r2SCAN+rVV10 gives the reaction Ga(acac)2* + F* + Hacac(g) → Ga(acac)3* + HF(g) at a top Ga atom (originally bonded to 5 F) on amorphous-state GaF3 (cell area 1.39 nm²) (remark: not checked against measurements; a state may be metastable; crowded by its periodic images; one site of one small amorphous model) a reaction energy of the ligand's uptake of 0.21 eV.

RPBE//r2SCAN+rVV10 predicts that the reaction MgCl* + F* + HCl(g) → MgCl2* + HF(g) at a top Mg atom (originally bonded to 5 F) on (110) MgF2 (cell area 1.58 nm²) (remark: not checked against measurements; a state may be metastable) has a reaction energy of the ligand's uptake of 0.51 eV.